Computed values

crystal; symmetry; system; functional; remark; result; experiment
Sc2AlIn3N6; C2/m; -; DFT-LDA; -; harmonic mean of the directional hole effective masses 0.482 m_e; -
In2AlAs2Sb; Imm2; (100) face, 8.5 Å thick layer; PW91; doubtful: it includes the strain energy of another functional's geometry; γ_surf 0.44 J/m²; -
Mg2CdO3; Immm; (010) face, 6.7 Å thick layer; MACE-MPA-0 (machine-learned potential); -; γ_surf 0.58 J/m²; -
2H-MoTe2; P63/mmc; -; DFT-LDA; -; "theoretical maximum bandgap in the neighbourhood of the Fermi energy 0.589 eV; theoretical energy gap between occupied and unoccupied states 0.589 eV"; band gap = 1.0 eV (single crystal, resistivity versus temperature)
PdAu4; C2/m; -; PET-OMat-S (machine-learned potential); -; average volume per atom 17.4 Å³ per atom; -
orthorhombic Ni2Si; -; (001) face, 3.5 Å thick layer; DFT (PBEsol); -; vacuum work function 4.38 eV; Ni2Si (Pnma): work function = 4.9 eV
Mg2CdZnO4; P3m1; (11-20) face, 8.2 Å thick layer; PBE+D3(BJ); doubtful: it includes the strain energy of another functional's geometry; γ_surf 1.29 J/m²; -
alpha-cristobalite SiO2; P41212; (100) surface, 12.7 Å film; optB86b-vdW; doubtful: it includes the strain energy of another functional's geometry; γ_surf 2.10 J/m²; SiO2 (phase not stated): mean surface energy = 0.287 J/m² (surface free energy in vacuo)
Mo2P2O; R-3m; -; PET-MAD-S 1.6 (machine-learned potential); without LO-TO splitting; highest Γ-point phonon frequency 625 cm-1; -
Hf3ZrO8; Amm2; neutral O-site vacancy (V_O) (site 1 of 6), pure-element reservoirs, 24-atom supercell; DFT-LDA; doubtful: it includes the strain energy of another functional's geometry; defect formation enthalpy ΔH_f 6.75 eV; -
WMoSeTe3; P3m1; neutral Mo vacancy, 24-atom cell, from the pure elements; DFT-LDA; doubtful: it includes the strain energy of another functional's geometry; defect formation enthalpy ΔH_f 3.88 eV; -
HfGe2; Cmcm; (001) surface, 3.8 Å film; vdW-DF; -; vacuum work function 4.27 eV; -
Ga3P2As; Cmc21; (110) face, 7.6 Å thick layer; DFT (PBE); -; electron affinity (EA) 3.72 eV; -
BSbO4; I-4; (100) face, 9.6 Å thick layer; DFT-LDA; -; theoretical lowest direct bandgap 2.535 eV; -
SrBi3; -; (111)-cut slab, thickness ≈ 12 Å, Tl substituted for the outermost Bi; DFT (PBEsol); -; vacuum work function 3.22 eV; -
TiSiC2; P3m1; N substituting for C (site 2 of 6), 1 in 18; DFT (PBEsol); -; "lattice parameter a 3.170 angstrom; lattice parameter c 15.94 angstrom; average distance from the impurity site to the 4 nearest atoms 1.969 angstrom; atomic volume change ΔΩ/Ω_0 -0.519 %"; -
Sn3ZnO4; Pmm2; sheet, 1 layer; MACE-MPA-0+D3(BJ) (machine-learned potential); -; cleavage energy 0.46 J/m²; -
W2Mo2Se3Te5; P3m1; -; DFT-LDA; doubtful: it includes the strain energy of another functional's geometry; formation energy -0.27 eV per atom; -
ScGaO3; Pnma; -; HSEsol; -; theoretical lowest direct bandgap 6.075 eV; -
SrEuTi2O6; Fm-3m; -; SevenNet-l3i5 (machine-learned potential); doubtful: the cell and its end members may not have kept one structure; ΔE_mix vs. Pm-3m SrTiO3 and Pm-3m EuTiO3 -2.847 meV atom⁻¹; -
Ca2OsH6; Fm-3m; -; DFT (PBEsol); -; average volume per atom 10.2 Å³ per atom; -
Sc4SeS5; -; neutral S vacancy (site 3 of 5) in a sheet, 30-atom cell, from the pure elements; optB88-vdW; doubtful: it includes the strain energy of another functional's geometry; defect formation enthalpy ΔH_f 2.94 eV; -
KAuCl4; I4/mcm; (100) surface, 7.1 Å film; DFT-LDA; -; γ_surf 0.17 J/m²; -
alpha-Li3N; -; Pt replacing Li (Pt_Li) (2-fold site), +1% (0001) epitaxial strain, dopant fraction 1/24; rSCAN; -; "total magnetization of the cell 1 μ_B; maximum site-projected spin moment 0.426 μ_B"; -